The reaction H* + H* → H2(g) (recombinative desorption) at neighbouring atoms of two dimers in one row (Si-H and Si-H) on H-covered Si(001)-2×1, strained by −3.0% in its plane (2.22 nm² supercell) was studied in transition-state theory on ωB97M-V//r2SCAN+rVV10 (remark: r2SCAN+rVV10 missed its lab check on barriers), where its log10 of the rate constant in s⁻¹ at 400 °C equals -6.5, its log10 of the rate constant in s⁻¹ at 600 °C equals -1.7, its log10 of the rate constant in s⁻¹ at 800 °C equals 1.4 and its log10 of the rate constant in s⁻¹ at 1000 °C equals 3.4.